rhombohedral In3GaS3Se3 [R3] was studied in optB88-vdW, where its calculated occupied-unoccupied gap equals 0.000 eV. The Zn_Ga defect (next to 4 Sb) in triclinic Ga7P2As2Sb3 [P1] (1 of 14 replaced) was studied in LDA, where its calculated occupied-unoccupied gap equals 0.000 eV. Within GAM, As substituting for O (next to 2 Ni and 1 W) in NiWO4 [P2/c] (1 in 16) (remark: not the ground state; doubtful: the moment doesn't fit the electron count, so bands are partly filled on this k-mesh) is found to have a calculated occupied-unoccupied gap of 0.000 eV. Within r²SCAN, the neutral V_P defect (site 1 of 3) in monoclinic CuGe2P3 [Cc] (36-atom simulation cell) is found to have a calculated occupied-unoccupied gap of 0.000 eV. SbTe [P-3m1] was studied in vdW-DF3-opt1, where its calculated occupied-unoccupied gap equals 0.000 eV. orthorhombic Mg7PdC4 [Amm2] (middle impurity pair) was studied in HSE06, where its calculated occupied-unoccupied gap equals 0.000 eV. The N_O defect (site 1 of 2) in rhombohedral AcCd2BiO6 [R3] (1 of 18 replaced) was studied in DD-RSH-CAM, where its calculated occupied-unoccupied gap equals 2.657 eV, its cell spin magnetic moment equals 1 μB and its max. atomic spin moment ms equals 0.853 μB. Within TM, tetragonal AuAg5Te8 [I-4] is found to have a calculated occupied-unoccupied gap of 0.000 eV. Within LDA+U, the neutral V_F defect in trigonal LiSrCuF6 [P312] (27-atom simulation cell) is found to have a calculated occupied-unoccupied gap of 1.370 eV. Within PBEsol, the P_Mg defect in zinc-blende MgTe (1 of 16 replaced) is found to have a calculated occupied-unoccupied gap of 0.426 eV. The Se_As defect (next to 2 Ga and 2 In) in monoclinic InGa5P4As2 [Pm] (1 of 4 replaced) was studied in HSE06, where its calculated occupied-unoccupied gap equals 0.000 eV. Within DD-r²SCANH, Zr-site vanadium (next to 6 S) in trigonal Zr3S4Se2 [P-3m1] (V doping level: 16.7%) is found to have a calculated occupied-unoccupied gap of 0.000 eV, a cell spin magnetic moment of 1 μB and a max. atomic spin moment ms of 1.614 μB. The neutral S_Mo defect in hexagonal WMo2SnS8 [P-6m2] (48-atom simulation cell) was studied in HSE06+D3(BJ) (remark: doubtful: the run may have ended in a false, metastable or unconverged electronic or spin state), where its calculated occupied-unoccupied gap equals 0.025 eV. Within r²SCAN, the Bi_Si defect in wurtz-kesterite Ag2FeSiS4 (1 of 4 replaced) is found to have a calculated occupied-unoccupied gap of 0.168 eV. Within MS-B86bl, the neutral V_Ca defect in monoclinic Ca2OsInO6 [P21/c] (40-atom simulation cell) (remark: not the ground state) is found to have a calculated occupied-unoccupied gap of 0.000 eV. Mo substituting for Sn in rutile SnO2 [P42/mnm] (1 in 8) was studied in HSE06, where its calculated occupied-unoccupied gap equals 1.012 eV, its cell spin magnetic moment equals 2 μB and its max. atomic spin moment ms equals 1.706 μB.